HSE06 hybrid DFT predicts that ZnSiN2 (space group I-42d, No. 122) has a calculated energy gap of 4.59 eV. r2SCAN meta-GGA predicts that NaHoTiO4 (space group P-421m) has a crystallographic density D_x of 5.75 g cm⁻³ and a decomposition energy (negative if stable) of 13 meV atom⁻¹. DFT (PBEsol) gives Ru2PdBe2 (space group I4/mmm, No. 139) a logarithmic average phonon frequency ω_log of 25.3 meV, a London penetration depth λ_L in the clean limit of 51 nm, a ξ_clean of 310 nm, a Fermi-surface variation of the superconducting energy gap Δ of 67 % and a λ_ep⟨(ħω)²⟩ of 404 meV². r²SCAN+rVV10 gives Cs3Ta(O2)4 (space group I-42m, No. 121) a cell volume per atom of 18.4 Å³/atom. DD-r²SCANH with spin-orbit coupling predicts that KI2O5F (space group Cm, No. 8) has a calculated energy gap of 4.96 eV. PBEsol, from the optical spectrum gives BaSbTe2 (space group P4/mmm) (wavelength: 633, thickness: 10) a Drude plasma frequency of 5.45 eV. HSE06 hybrid DFT predicts that tetragonal MnCuAs (space group P4/nmm) has a calculated energy gap of 0.00 eV. isotropic Eliashberg theory in PBEsol predicts that LiCoBeAl (space group P4mm) has an isotropic Eliashberg T_c of 0.0 K. the Bethe-Salpeter equation (on r²SCAN's bands) gives Rb2HfSe3 (space group Cmcm, No. 63) a total oscillator strength of the first bright excitonic transition of 1.01 per nm³, a lowest bright exciton oscillator strength for optimally polarised light of 3.0 per nm³, a BSE-calculated electron–hole binding energy of the lowest-lying spin-singlet exciton of 0.548 eV, an energy difference ΔE between the lowest bright exciton and the lowest singlet state of 0.000 meV and a splitting between the lowest singlet and the first non-dark singlet of 0.000 meV. HSE06 hybrid DFT predicts that Mg2Al2Se5 (space group P-3m1, No. 164) has a net spin moment of 0.00 Bohr magnetons per atom. r2SCAN meta-GGA gives NaY3SiS7 (space group P6_3, No. 173) a calculated Kane energy at the minimum direct band gap of 0.02 eV. phonons alone in r²SCAN, at 300 K predicts that AlB2-type BaGa2 has a r2SCAN electron mean free path at 300 K of 3.8 nm. r²SCANh predicts that LaInH6 (space group R-3) has a calculated lowest direct bandgap of 3.46 eV and a crystallographic density D_x of 5.09 g cm⁻³. r²SCAN+rVV10 gives LiGaCl4 (space group I-4, No. 82) (remark: without LO-TO splitting) a highest optical phonon frequency at Γ of 369 cm-1. r2SCAN meta-GGA predicts that CoRuAl2 (space group Fm-3m, No. 225) has a cell volume per atom of 12.3 Å³/atom. r2SCAN meta-GGA gives KCu3Te3 (space group Pm-3n, No. 223) a net spin moment of 0.00 Bohr magnetons per atom.